Calculated properties

La5Cu4As4O4Cl2 in I4/mmm, r2SCAN structure
functional: LAK
ρ₀λ product along a (constant mean free path approximation): 39.7 ×10⁻¹⁶ Ω m²
resistivity–mean free path product for transport along c, constant-λ approximation: 3.31e+06 ×10⁻¹⁶ Ω m²
resistivity × mean free path (constant MFP, based on direction-averaged conductivity): 59.5 ×10⁻¹⁶ Ω m²

orthorhombic AlLuSi in Cmcm, orthorhombic
functional: LAK
remark: not checked against measurements
ρ₀λ product along a (constant mean free path approximation): 12.4 ×10⁻¹⁶ Ω m²
resistivity–mean free path product for transport along b, constant-λ approximation: 30.4 ×10⁻¹⁶ Ω m²
resistivity–mean free path product for transport along c, constant-λ approximation: 20.6 ×10⁻¹⁶ Ω m²
direction-averaged ρ₀λ product (constant mean free path approximation): 18.5 ×10⁻¹⁶ Ω m²

orthorhombic In₄NiCa in Cmcm, orthorhombic
functional: DFT (PBEsol)
remark: not checked against measurements
ρ₀λ product along a (constant mean free path approximation): 12.0 ×10⁻¹⁶ Ω m²
resistivity–mean free path product for transport along b, constant-λ approximation: 20.8 ×10⁻¹⁶ Ω m²
resistivity–mean free path product for transport along c, constant-λ approximation: 16.2 ×10⁻¹⁶ Ω m²
direction-averaged ρ₀λ product (constant mean free path approximation): 15.6 ×10⁻¹⁶ Ω m²

monoclinic CoGe
functional: TASK
remark: not checked against measurements
(ρλ)_xx along a, constant mean free path: 31.6 ×10⁻¹⁶ Ω m²
product of resistivity and mean free path along the b axis, (ρλ)_yy, constant-λ model: 6.05 ×10⁻¹⁶ Ω m²
zz component of resistivity times mean free path, constant-mean-free-path approximation: 18.6 ×10⁻¹⁶ Ω m²
resistivity–mean free path product ρλ, xz component, constant-λ approximation: 0.727 ×10⁻¹⁶ Ω m²
direction-averaged ρ₀λ product (constant mean free path approximation): 12.0 ×10⁻¹⁶ Ω m²